With r2SCAN+SOC, we obtain for a neutral nitrogen monovacancy (VN) in Zr2ZnN (P63/mmc, hexagonal) (32-atom host supercell, chemical potentials taken from the elemental phases) (remark: doubtful: it includes the strain energy of another functional's geometry) a defect formation energy of 4.6 eV.
With HSE, we obtain for a neutral gold monovacancy (VAu) in BaMgAu2Ga (I-4m2, tetragonal) (25-atom host supercell, chemical potentials taken from the elemental phases) (remark: doubtful: it includes the strain energy of another functional's geometry) a defect formation energy of 1.4 eV.
Calculations on neutral antisite aluminum on the gallium sublattice (AlGa) in ScZnGaAl (Pmmm, orthorhombic) (32-atom host supercell, chemical potentials taken from the elemental phases) with GGA-PBEsol yield a defect formation energy of 0.2 eV.
With HSE, we obtain for a neutral magnesium monovacancy (VMg) in MgBe2N2 (P-3m1, trigonal) (45-atom host supercell, chemical potentials taken from the elemental phases) (remark: doubtful: it includes the strain energy of another functional's geometry) a defect formation energy of 6.5 eV.